Sb2TeO6 [Aea2] by PBEsol → cell volume per atom 13.5 Å³/atom
Sn$_4$AlAu$_3$La$_2$ [P$\bar{4}$m2] by r2SCAN → cell volume per atom 24.5 Å³/atom
PdCoRuV [Pmmm] by PBEsol → cell volume per atom 12.5 Å³/atom
MgAg$_2$SiO$_4$ [I$\bar{4}$] by SCAN → cell volume per atom 12.9 Å³/atom
SrMnP [P4/nmm], at 1.5 GPa by HSE06 (remark: doubtful: the cell isn't fully relaxed) → cell volume per atom 22.2 Å³/atom
Cs2NaNF6 [Fm-3m], at 6 GPa by CHGNet 0.3.0 (machine-learned potential) → cell volume per atom 14.1 Å³/atom
PtSnHfTe$_6$ [P3m1], P = 3 GPa by rev-vdW-DF2 → cell volume per atom 27.3 Å³/atom
Ga4AlInN6 [Cmmm], -1.6% uniaxial strain along [001] by PET-OMat-S (machine-learned potential) → cell volume per atom 10.1 Å³/atom
Gd2Ni8PbGe [Immm] by PET-OMat-S (machine-learned potential) → cell volume per atom 15.1 Å³/atom
AuV$_5$C$_2$ [Immm] by r2SCAN → cell volume per atom 11.7 Å³/atom
ZrC$_{12}$ [Fm$\bar{3}$m] by LDA → cell volume per atom 6.8 Å³/atom
Cu2HgTiS4 [I-42m], +0.75% uniaxial strain along [100] by HSE06 → cell volume per atom 20.4 Å³/atom